Computed values

rev-vdW-DF2//r2SCAN+rVV10 predicts that the reaction O(surface) + 2 HCl(g) → 2 Cl(surface) + H2O(g) on siloxane-bridged (0001) surface of α-quartz SiO₂, initially bare, after substitution of 2 Cl for each of 3.5 O atoms per nm² (1.44 nm² surface cell) (remark: not checked against measurements; a rebuilt layer, which a real surface needn't reach) has a cumulative average reaction energy up to this coverage, starting from zero of 0.00 eV and an average reaction energy from 2.8 per nm² to this coverage of -0.55 eV.
LAK on r2SCAN geometries gives an O atom (bonded to 1 In, 1 Ga and 1 Zn at 1.80 to 2.05 Å) in underdense amorphous InGaZnO₄ of density 5.24 g/cm³ (quenched sample no. 4, free of defects) (remark: such values missed their lab check; a learned potential made the glass) an oxygen-17 quadrupolar coupling C_Q of -4.99 MHz.
ωB97M-V//r2SCAN+rVV10 gives the reaction HfCl3* + F* + SiCl4(g) → HfCl4* + SiFCl3(g) at a top Hf atom (originally bonded to 5 F and 1 O) on amorphous HfO₂ film surface carrying 6.7 fluorine atoms per nm² (1.19 nm² surface cell) (remark: not checked against measurements; a state may be metastable; one patch of a glass that a learned potential made; the surface is metastable, as it has a lower form) a ligand-uptake reaction energy of -0.29 eV.
r2SCAN+rVV10 with PBEsol's Born charges and ε∞ predicts that rutile TiO2 with 2 Y for Ti and 1 O vacancy in 8 formula units (lowest arrangement found, stress-free, space group Imm2, the ideal rutile cell's axes a ≤ b, single domain at 0 K and fixed strain) (remark: this method missed its lab check; undoped rutile TiO2 comes out much too soft) has an average static permittivity ⟨εs⟩ of 34.4, a static κ along the a axis of 29.3, a static permittivity in the b direction of 29.3 and a static dielectric tensor component εcc of 44.5.
DFT-r2SCAN predicts that an O atom (neighbours Zn at 1.91 Å (which has 4 O), Zn at 1.97 Å (4 O), In at 2.15 Å (5 O), In at 2.36 Å (6 O); 2.5 Å from the defect) at an O vacancy holding one H (charge 0; as H on metal; the missing O was bonded to 1 In, 1 Ga and 2 Zn; nearest metals In at 1.7 Å, In at 2.2 Å, In at 2.3 Å, Zn at 2.9 Å and Ga at 3.4 Å) in amorphous 4:2:3 indium-gallium-zinc oxide (remark: not checked against measurements; a learned potential made the glass; this form is never the stable one in HSE06) has a Fermi contact coupling A_iso of ¹⁷O of -23.4 MHz, a ¹⁷O hyperfine coupling Axx (smallest-magnitude principal value) of -15.4 MHz, a ¹⁷O hyperfine tensor eigenvalue of second-largest magnitude of -15.5 MHz and a largest-magnitude principal value of the ¹⁷O hyperfine tensor of -39.4 MHz.
harmonic transition-state theory on r2SCAN+rVV10//rev-vdW-DF2 gives the reaction Zn(Me-amd)* → Zn* + Me-amd* on Ru(0001) (Me-amd: N,N'-dimethylacetamidinate) (remark: the same calculation in rev-vdW-DF2 missed its lab check on barriers) a log₁₀ of the forward rate constant kf (s⁻¹) at 200 °C of 11.8, a log₁₀ of the forward rate constant kf (s⁻¹) at 300 °C of 11.9, a log₁₀ of the forward rate constant kf (s⁻¹) at 400 °C of 12.0 and a common logarithm of the rate constant of the back reaction in s⁻¹ per site, at 300 °C and unit coverages of 8.1.
r2SCAN+rVV10 predicts that an S atom (in CH3O3S, which has no bond to the surface; bonded to 3 O and C; accepting an H bond from O) of reacted MeSO3H (split into CH3O3S (with no bond to the surface) and H (on O)) on hydroxylated α-Al₂O₃(0001) surface with 15.3 bridging OH groups per nm² (coverage = 0.73/nm2) (remark: other products may be lower) has a smallest bond length d(S–O) of 1.45 angstrom, a length of the longest sulfur–oxygen bond of 1.50 angstrom, a bond length d(S-C) of 1.77 angstrom, a hydrogen-bond distance to the H of the donor O–H group of 2.34 angstrom and a vertical distance above the highest heavy atom of the adsorbate-free surface of 3.0 angstrom.
r2SCAN+rVV10 predicts that the reaction SbH* → Sb* + H* (decomposition of an adsorbed fragment; the group's H moves to a surface Si atom that is two bonds from its site) bridging the two atoms of one dimer (Si and Si) on otherwise clean Si(001)-2×1 (2.36 nm² cell) has a H-Si internuclear distance across the new bond in the optimized product structure of 1.49 angstrom.
RPBE//rev-vdW-DF2 predicts that the H-transfer step from adsorbed MoO(OH)Cl₂ to the Mo(110) surface, MoO(OH)Cl₂* → MoO₂Cl₂* + H* has an energy barrier for the surface reaction from the adsorbed initial state of 0.52 eV.
LAK on r2SCAN geometries predicts that an O atom (bonded to 2 Ga and 1 Zn; 2.74 Å from the defect) at an O vacancy (charge +2; the missing O was bonded to 1 In and 2 Ga; nearest metals Ga at 2.1 Å, In at 2.4 Å, Ga at 2.5 Å, Ga at 3.2 Å and Ga at 3.4 Å) in amorphous In-Ga-Zn oxide (In:Ga:Zn = 1:2:1) (remark: such values missed their lab check; a learned potential made the glass) has an oxygen-17 quadrupolar coupling C_Q of 5.31 MHz.
DFT (LDA) predicts that tetragonal ZrO₂ in P42/nmc with non-compensating O vacancies at 1.56% of the O sites (constrained to polar-phase (111) (ε_biaxial = +2%), own most stable orientation, Zr₃₂O₆₃ per cell) (remark: the same calculation in r2SCAN+rVV10 missed its lab check; functionals disagree widely) has a mean static relative permittivity at constant strain of 50.7, a static κ normal to the film at fixed strain, fourfold axis about 55° off the film normal of 30.9, a smallest principal static relative permittivity, strain-clamped of 19.2, an intermediate principal component of the static permittivity tensor (clamped) of 41.4 and a highest principal component of the static clamped-strain permittivity of 91.5.